Simulation summary

Crystal & Symmetry & Functional & Result \\
\hline
Fe₂Co₁₃ & C2/m & r2SCAN & V/N 11 Å³/atom \\
Ni₂V₄O₉ & Cc & HSE06 & calculated Eg 1.1 eV \\
Ta₂GeC & P6₃/mmc & r2SCAN & elastic shear modulus 114 GPa; Young's modulus 293 GPa \\
HfTi₃O₈ & P1̄ & r2SCAN+rVV10 & formation energy -3.5 eV per atom \\